Computed values

RPBE run on Cu3Al (Pmmn), with the a axis shorter than b (remark: not checked against measurements) finished: λ = 0.290, electron–phonon transport coupling parameter λtr for current along a = 0.268, λtr (∥ b) = 0.290, λtr along the c axis = 0.302, ω_log = 16.8 meV
ωB97X-D3(BJ) run on the transition state of the gas-phase protolysis Pt(CH2CHCH2)2 + HCOOH → Pt(CH2CHCH2)(HCOO) + CH3CHCH2, singlet path finished: imag. freq. (abs. value) = 1208 cm^-1, q_Hirshfeld (first reactant fragment) = 0.09 e
PBEsol on rescaled r²SCAN geometries run on titanium trialuminide (I4/mmm), chlorine interstitial (Cl_i), most stable site, Cl next to 3 Al and 2 Ti, host Al displaced off the lattice sites, Cl taken from Cl2 gas (remark: not checked against measurements) finished: E_sol (no ZPE) = 3.21 eV, dissolution energy with r2SCAN zero-point correction = 3.26 eV
r²SCAN-D4/SMD//B3LYP-D4 with no outer waters run on aqueous equilibrium [MoO3(OH)]⁻ + HF ⇌ [MoO3F(H2O)]⁻ (remark: not checked against measurements, and ωB97M-V/SMD's mean absolute error on binding constants is 8.1 log units) finished: logarithm of the equilibrium constant (log_10 K) at 25 °C = 4.0
PBEsol run on 3-atom Ag cluster on TiN(111) terminated by a complete F layer at the positions of the next N layer, lowest form found, unreacted with the surface (remark: the same calculation in r2SCAN+rVV10 missed its lab check; a cluster changed between flat and heaped in this method; an idealized termination) finished: energy gain per atom on clustering of isolated adatoms (positive if clustering is favorable) = 1.11 eV, energy to remove one atom from the cluster as an isolated adatom = 1.36 eV, per-atom energy with the bulk metal as zero = 1.93 eV, E_bind per atom, free-atom reference (positive = stable) = 1.15 eV
LAK on r²SCAN geometries run on ZnO (space group P63mc) with 2.08% Ta occupancy of the Zn sites (8.8×10²⁰ Ta atoms per cm³), periodic array of neutral dopants, at the undoped r2SCAN lattice, site symmetry 3m, no spin-orbit coupling (remark: the same calculation in HSE06 missed its lab check) finished: BM shift (undoped host, RBA, same electron density n) = 1.140 eV, optical effective mass m*_opt from rigidly filling the undoped host's conduction band with as many electrons = 0.438 mₑ, unscreened plasma energy Ep for an equal density of conduction electrons in the frozen band structure of the undoped crystal = 1.67 eV
RPBE//ωB97M-V run on gas-phase reaction Ru(CH2CHCH2)2(cod) → RuH(CH2CHCH2)(cod) + CH2CCH2, cod: 1,5-cyclooctadiene (remark: the same calculation in ωB97M-V missed its lab check on main-group barriers; the saddle lies below the separated products; a bond opens before this saddle, over an unknown barrier) finished: enthalpy of activation at 298 K for a single step = 117.2 kJ mol⁻¹
HSE06 run on IGZO (P2/m), indium vacancy (V_In), Ga and Zn ordered in rows, charge -1, spin 1, on the In site with 6 O at a mean 2.19 Å, about C2h symmetry (remark: this charge is never the stable one) finished: total net spin on gallium atoms = 0.00 electrons, total net spin on indium atoms = -0.02 electrons, total net spin on oxygen atoms = 2.01 electrons, total net spin on zinc atoms = 0.01 electrons
HSE06-D3//r²SCAN+rVV10 run on HfCp(NMe2)3 adsorbed on bare monoclinic HfO2(-111), coverage 0.76 per nm², intact (remark: not checked against measurements) finished: ΔE_ads (negative means binding) = -3.21 eV
HSE06 run on ordered Hf0.5Zr0.5O2 (Pc), fluorine–vacancy defect pair (F_O–V_Zr), an ordered alloy, in its lowest form at each charge (remark: not checked against measurements) finished: ΔV_rel (q = -3, EF = EV) = 7.3 Å^3, trace of the relaxation volume tensor for q = -3, EF at the CBM = 2.0 Å^3, linear strain dependence of the formation energy under in-plane biaxial tension on (001), defect charge -3, Fermi level pinned at the valence band edge = -68 meV/%, strain coefficient of the formation energy for uniaxial stress along [100], tension positive, charge state q = -3, EF = VBM = 33 meV/%
ωB97M(2)//PBE0-D3(BJ) run on the gas-phase reaction Ba(OEt)2 → BaH(OEt) + MeCHO (remark: not checked against measurements) finished: reaction enthalpy at 298 K = 230.2 kJ mol⁻¹
r²SCAN+rVV10 run on MgF2 surface with (110) orientation, reaction Mg* + F* + Al(CH3)3(g) → Mg(CH3)* + AlF(CH3)2(g) at a top Mg atom (originally bonded to 5 F), 1.58 nm² cell (remark: not checked against measurements; a state may be metastable) finished: reaction energy ΔE for taking up the ligand = 1.40 eV
ωB97X-D3(BJ) run on gaseous Rh(C2H4)(CO)⁻, singlet, anion of: carbonyl(ethylene)rhodium finished: energy of zero-point vibrations = 1.636 eV
r²SCAN+rVV10 run on hydrogen-passivated (2×1) reconstruction of the silicon (001) surface, outside the reaction site, reaction Ge2H6(g) → GeH3* + GeH3* (dissociative adsorption; GeH3 goes to the Si atom and GeH3 to the C atom) at the two atoms of one dimer (bare Si and bare C), 2.36 nm² cell finished: change in activation energy on including ZPE, with the adsorbed state as the initial state = -0.05 eV, change in the transition-state energy on including ZPE, versus separated reactants = -0.05 eV, zero-point correction to E_ads before reaction = 0.00 eV
PBEsol run on clean Si(111)-2×2 with adatoms, band of the antisymmetric Si-H stretch of SiH3 bonded to Si (one mode per cell) at the reacting site after the step Si2H6(g) → Si2H5* + H* (at an adatom and the nearest rest atom (bare Si and bare Si)), 1.5 nm² cell (remark: the product may have lower forms) finished: harmonic vibrational frequency = 2147 cm^-1
binary-encounter-Bethe (BEB) theory on Hartree-Fock orbitals with an ωB97M-V threshold run on gaseous SnH2(AsH3), name: (arsine)dihydridotin (remark: not checked against measurements) finished: peak total electron-impact ionisation cross-section = 10.9 Å², electron ionization (EI) cross-section peak energy = 52 eV